Computed values

formula	system	method	remark	change from r2SCAN in the barrier to migrate 10 Å from its lowest site [eV]
interstitial Na atom in borosilicate glass with a B:Si ratio of 4:15	charge +1, mean over cells	RPA on r2SCAN's orbitals	not checked against measurements; the glass is a bond-switching model; from 1 of 2 cells	-0.02